Formula, Symmetry, Method, Remark, Result
Pd3RhCa2Ge4, "P-4m2, #115", r2SCAN, -, ⟨q_Bader⟩(Ca) 1.43 e; ⟨q_Bader⟩(Rh) -0.58 e; ⟨q_Bader⟩(Pd) -0.78 e; ⟨q_Bader⟩(Ge) 0.01 e
MoBa2O5, "I4mm, #107", r2SCAN, elastically unstable, D_calc 5.10 g/cm^3
AgPtSb, "F-43m, #216", r2SCAN, -, interband imaginary permittivity ε″ at 3 eV 9.8; interband imaginary permittivity ε″ at 5 eV 5.2
ZnScGe, "Pnma, #62", r2SCAN, -, calculated E_gap 0.00 eV